First-principles data

| crystal | symmetry | case | method | remark | result |
|---|---|---|---|---|---|
| zirconium monocarbide (ZrC) | #225 | Hf substitutional on Zr | r2SCAN meta-GGA | not checked against measurements | solution energy (against bulk Hf and bulk Zr) -0.13 eV |
| Ti atom dissolved interstitially in amorphous Si3N4 | - | +2 charge state, Fermi level at the middle of the gap, averaged over supercells using the most stable site in each | DD-PBE0 on r²SCAN geometries | not checked against measurements; a learned potential made the glass; the guest binds to a flaw of the glass in some cells; charge or spin leaves the guest in some cells; this method may prefer other sites | solution energy (against a free Ti atom) -4.43 eV |
| amorphous InGaZnO4 | - | one Ne atom, at one cell's lowest site, centred 2.09 Å from the nearest atom of the undisturbed glass, closest contact Ne to O 2.42 Å | PBE0-D3(BJ) on r²SCAN+rVV10 geometries | not checked against measurements; a learned potential made the glass | solution energy (from the free gas, negative if bound) 0.66 eV |
| hafnium mononitride (HfN) | #225 | bromine trapped by the hafnium vacancy, 6 N and 4 Hf around the Br atom, energy to form the vacancy counted, Br2 gas as the Br source, removed Hf placed in a pure Hf reservoir | r2SCAN meta-GGA | not checked against measurements | solution energy (without zero-point energy) 6.30 eV; solution energy (with zero-point energy) 6.33 eV |
| trinickel silicide (Ni3Si) | #221 | Mg interstitial defect | PBEsol on r²SCAN geometries | not checked against measurements; it pushes an atom of Ni off its site | solution energy (against bulk Mg) 4.15 eV |
| Nb4N3 | #139 | fluorine trapped by the niobium vacancy, lowest in energy of the symmetry-distinct Nb sites, F coordination: 5 Nb + 12 N, incl. vacancy formation relative to elemental Nb, HF reacting to give trapped F and free H2 | r²SCAN+rVV10 on rescaled r²SCAN geometries | not checked against measurements | solution energy (without zero-point energy) 1.38 eV; solution energy (with zero-point energy from r2SCAN) 1.30 eV |
| Ir dissolved interstitially in a-SiCN:H with 21% H | - | -1 charge state, Fermi level at the middle of the gap, averaged over supercells using the most stable site in each | PBEsol on r²SCAN geometries | not checked against measurements; the glass is a bond-switching model; the guest binds to a flaw of the glass in some cells; the glass settled further in some cells | solution energy (against bulk Ir) 0.37 eV; solution energy (against a free Ir atom) -8.01 eV |
| tantalum mononitride (TaN) | #189 | Cu interstitial defect | r2SCAN meta-GGA | not checked against measurements; may not be converged with the cell's size; it pushes an atom of N off its site | solution energy (against bulk Cu) 7.06 eV |
| ZrN | Fm-3m | Ir on Zr's site | r2SCAN meta-GGA | not checked against measurements | solution energy (against bulk Ir and bulk Zr) 5.40 eV |
| niobium disilicide (NbSi2) | #180 | K substitutional on Si, Δμi ≤ 0 and vacancy E_f ≥ 0 as the only bounds on the rich limits, no limits from other compounds | r2SCAN meta-GGA | not checked against measurements | solution energy (Nb-rich, K from bulk K) 5.54 eV; solution energy (Si-rich, K from bulk K) 6.34 eV |
| TiTaN2 | I41/amd | Au on Ti's site, an ordered alloy | PBEsol on r²SCAN geometries | not checked against measurements | solution energy (against bulk Au and bulk Ti) 7.65 eV |
| divanadium nitride (V2N) | #162 | Be substitutional on N, energetically preferred site among the inequivalent ones | optB86b-vdW on r²SCAN geometries | not checked against measurements | solution energy (against bulk Be and N2) 4.83 eV |
| tungsten semicarbide (W2C) | #162 | F interstitial defect, ground-state configuration, F adjacent to 8 C and 6 W, F2 gas as the F reservoir | RPBE on rescaled r²SCAN geometries | not checked against measurements | solution energy (without zero-point energy) 0.68 eV; solution energy (with zero-point energy from r2SCAN) 0.69 eV |
| PtAl2 | Fm-3m | Bi on Al's site | PBEsol on r²SCAN geometries | not checked against measurements | solution energy (against bulk Bi and bulk Al) 1.75 eV |
| tantalum monocarbide (TaC) | #225 | Os interstitial defect | PBEsol on r²SCAN geometries | not checked against measurements | solution energy (against bulk Os) 10.34 eV |
| NbC | Fm-3m | Na on Nb's site | PBEsol on r²SCAN geometries | not checked against measurements; the ideal crystal is unstable in this method | solution energy (against bulk Na and bulk Nb) 4.07 eV |
| Ru atom dissolved interstitially in amorphous Ta50N32O18 | - | relaxed from the largest voids, site-averaged | PBEsol on r²SCAN geometries | not checked against measurements; a learned potential made the glass; an estimate, as the glass settled further at some sites; the glass settled further at some sites | solution energy (against bulk Ru) 0.72 eV |
| Ag atom dissolved interstitially in amorphous La2O3 | - | for q = 0, averaged over cells with only the lowest-energy site of each counted | PBEsol on r²SCAN geometries | not checked against measurements; a learned potential made the glass; the glass settled further in some cells; this method may prefer other sites | solution energy (against bulk Ag) 1.53 eV; solution energy (against a free Ag atom) -1.56 eV |
| interstitial Co in organosilicate glass (SiCOH) with CH2 making up a quarter of the inter-silicon bridges | - | -1 charge state, Fermi level at the middle of the gap, averaged over supercells using the most stable site in each | HSE06 on r²SCAN geometries | not checked against measurements; the glass is a bond-switching model | solution energy (against a free Co atom) 0.53 eV |
| excess W atom dissolved in porous OSG (SiCOH) at two methyl groups per three Si | - | +1 charge state, Fermi level at the middle of the gap, averaged over supercells using the most stable site in each | r²SCAN+rVV10 on r²SCAN geometries | not checked against measurements; the glass is a bond-switching model | solution energy (against bulk W) 5.77 eV; solution energy (against a free W atom) -2.59 eV |
| Ir atom dissolved interstitially in amorphous Sc2O3 | - | for q = 0, averaged over cells with only the lowest-energy site of each counted | DD-PBE0 on r²SCAN geometries | not checked against measurements; a learned potential made the glass | solution energy (against a free Ir atom) -2.93 eV |
| Hf atom dissolved interstitially in amorphous Ru37Ta37N26 | - | relaxed from the largest voids, site-averaged | RPBE on r²SCAN geometries | not checked against measurements; a learned potential made the glass | solution energy (against bulk Hf) -0.68 eV |
| ZrSi2 | Cmcm | V on Zr's site, rich limits set by the pure elements or spontaneous vacancies, ignoring other compounds | r2SCAN meta-GGA | not checked against measurements | solution energy (Zr-rich, V from bulk V) 1.60 eV; solution energy (Si-rich, V from bulk V) 0.02 eV |
| Mn atom dissolved interstitially in amorphous HfSiO4 | - | +4 charge state, Fermi level at the middle of the gap, averaged over supercells using the most stable site in each | r2SCAN meta-GGA | not checked against measurements; a learned potential made the glass; charge or spin leaves the guest in some cells | solution energy (against bulk Mn) 3.53 eV; solution energy (against a free Mn atom) 0.31 eV |
| an extra Ag atom in amorphous Si3N4 | - | charge -1, Fermi level at mid-gap, mean over cells' lowest sites | r²SCAN+rVV10 on r²SCAN geometries | not checked against measurements; a learned potential made the glass; the guest binds to a flaw of the glass in some cells | solution energy (against bulk Ag) 1.80 eV; solution energy (against a free Ag atom) -1.37 eV |
| excess Be atom dissolved in porous OSG (SiCOH) at two methyl groups per three Si | - | +2 charge state, Fermi level at the middle of the gap, averaged over supercells using the most stable site in each | DD-PBE0 on r²SCAN geometries | not checked against measurements; the glass is a bond-switching model | solution energy (against a free Be atom) -3.26 eV |
| Zn atom dissolved interstitially in amorphous Ti38B25N37 | - | relaxed from the largest voids, site-averaged | RPBE on r²SCAN geometries | not checked against measurements; a learned potential made the glass | solution energy (against bulk Zn) 1.43 eV |
| iridium monosilicide (IrSi) | #62 | F interstitial defect, ground-state configuration, F kicks out Si and occupies its site, 1 Si + 1 Ir neighbours, host Si off lattice sites, μ_F from F2(g) | r2SCAN meta-GGA | not checked against measurements | solution energy (without zero-point energy) 0.46 eV; solution energy (with zero-point energy) 0.49 eV |
| Zr atom dissolved interstitially in amorphous HfO2 | - | +3 charge state, Fermi level at the middle of the gap, averaged over supercells using the most stable site in each | r2SCAN meta-GGA | not checked against measurements; a learned potential made the glass; charge or spin leaves the guest in some cells | solution energy (against bulk Zr) -2.90 eV; solution energy (against a free Zr atom) -8.56 eV |
| GeS2 with an amorphous structure | - | one Xe atom, site of lowest insertion energy in one supercell, nearest atom of the unperturbed glass 3.11 Å from its center, tightest contact Xe–Ge 3.43 Å | r²SCAN+rVV10 | not checked against measurements; a learned potential made the glass | solution energy (from the free gas, negative if bound) -0.13 eV; zero-point correction to the solution energy 0.01 eV |
| tungsten mononitride (WN) | #221 | bromine trapped by the tungsten vacancy, V_W-trapped Br, 3 W/7 N coordination, host N relaxed away from lattice sites, V_W formation counted, referenced to Br2(g) and pure W | PBEsol on rescaled r²SCAN geometries | not checked against measurements | solution energy (without zero-point energy) 4.92 eV; solution energy (with zero-point energy from r2SCAN) 4.95 eV |
| niobium diboride (NbB2) | #191 | K substitutional on Nb | optB86b-vdW on r²SCAN geometries | not checked against measurements | solution energy (against bulk K and bulk Nb) 4.98 eV |